Calculated properties

We ran HSE06 on the complex formed by a Zr substitutional on Si and a Zr substitutional on Si in quartz (SiO2) [No. 154] (charge +1, spin 1/2, about C1 symmetry, nucleus: Si with 4 O at 1.60 to 1.62 Å, 3.26 Å from the atom with the most spin) and found that its net spin on the atom (in its Voronoi cell) is 0.000 electrons.